Calculated properties

According to DFT (r2SCAN), La₄Ge₅Si₂ (P2/m, No. 10) has an elastic constant (C46) of 3.8 GPa.
According to DFT (r2SCAN), Sn₂Au₃Ag (Cmcm, No. 63) has a plasma frequency of 5.65 eV, a rms Fermi velocity of 8.86 ×10⁵ m/s, a resistivity times mean free path of 14.7 ×10⁻¹⁶ Ω m², a lowest plasma frequency of 5.31 eV, a highest plasma frequency of 5.96 eV and a resistivity times mean free path along best axis of 12.6 ×10⁻¹⁶ Ω m².
At the DFT (r2SCAN) level, BiIn₂Ag₂ (P4/mbm, No. 127) shows a permittivity at 633 nm (ε1) of -29 and a permittivity at 633 nm (ε2) of 26.
According to r²SCAN with spin–orbit coupling, AuK₂Sb (Cmcm, No. 63) has a valence spin splitting of 0.00 meV, a valence spin splitting coefficient α of 0.00 eV Å, a conduction spin splitting of 0.00 meV and a conduction spin splitting coefficient α of 0.00 eV Å.
At the DFT (r2SCAN) level, CaThB₂O₆ (R3̄, No. 148) shows an energy above hull of 54 meV/atom, a cohesive energy of 7.00 eV/atom, a density of 5.07 g/cm³ and a formation energy with spin-orbit coupling of -3.259 eV/atom.
According to DFT (r2SCAN), Ag₂CaSrF₆ (P2₁/c, No. 14) has an electron mass (along b) of 0.54 m_e, an electron mass (at 14° from [10−1]) of 0.56 m_e and an electron mass (at 22° from [101]) of 0.57 m_e.
According to r²SCAN+rVV10, LaSrKCl₆ (P3̄1c, No. 163) has a distance to the next valence band of 0.00 eV.
At the DFT (r2SCAN) level, Ga₂Zn₉Sr₃ (Immm, No. 71) shows a states at the Fermi level per eV per atom of its element (Sr 4d) of 0.72, a states at the Fermi level per eV per atom of its element (Zn 3d) of 0.008, a states at the Fermi level per eV per atom of its element (Ga 4s) of 0.041 and a states at the Fermi level per eV per atom of its element (Ga 4p) of 0.46.
At the DFT (r2SCAN) level, Rb₂CdC₂O₆ (R3̄m, No. 166) shows a hole mass (in the ab plane) of 1.8 m_e and a hole mass (along c) of 40 m_e.
At the r²SCAN+rVV10 level, InTl₂NaI₆ (R3, No. 146) shows an energy of formation of -0.79 eV per atom.
According to r²SCAN+U, Pu₂Pb₂O₇ (Cm, No. 8) has an electrons per atom (filled shells, Pb 6s) of 1.8, a band centre from the valence band top (filled shells, Pb 6s) of -5.79 eV, an electrons per atom (filled shells, Pb 6p) of 0.8, a band centre from the valence band top (filled shells, Pb 6p) of -3.16 eV, an electrons per atom (filled shells, Pu 6d) of 1.5 and a band centre from the valence band top (filled shells, Pu 6d) of -3.82 eV.
At the DFT (r2SCAN) level, AlW₄V (C2/m, No. 12) shows an electrons per atom (filled shells, V 3d) of 3.9, a band centre from the Fermi level (filled shells, V 3d) of -1.82 eV, an electrons per atom (filled shells, W 5d) of 5.0, a band centre from the Fermi level (filled shells, W 5d) of -2.73 eV, an electrons per atom (filled shells, Al 3p) of 2.5 and a band centre from the Fermi level (filled shells, Al 3p) of -3.53 eV.